At the AM05 level, RbPCl3F (P1) shows a volume of 31 Å³/atom.

According to r2SCAN+rVV10+SOC, TiHfO$_4$ (No. 88) has a volume of 11 Å³/atom.

At the M06-SX level, MgCdSSe (No. 156) (at 1 GPa) shows a calculated band gap of 2.4 eV.

At the WC level, Nb3Ti2Mo4 (P-3m1) (remark: doubtful) shows a density of states within about 0.2 eV of the Fermi level of 1.033 states/eV per atom.

At the PBEsol level, Sc2Ni2Ga (Immm) shows a density of states within about 0.2 eV of the Fermi level of 0.671 states/eV per atom, a shear modulus (Hill average) of 42.96 GPa, a Young's modulus (Hill average) of 115.3 GPa, a Poisson's ratio (Hill average) of 0.342, a longitudinal speed of sound in a polycrystal of 5.479 km/s and a transverse speed of sound in a polycrystal of 2.685 km/s.

According to PBEsol, ditantalum silicide (Ta$_2$Si) (No. 194) has a resistivity times mean free path, ρλ (along c) of 10.37 10⁻¹⁶ Ω m².

At the PBEsol level, Sc4HfTaCo6 (I4/mmm) shows a magnetic moment of 0.2 μB/atom.

At the r2SCAN level, TmSc2O4I (P4/mmm) shows a formation energy of -3.3 eV/atom.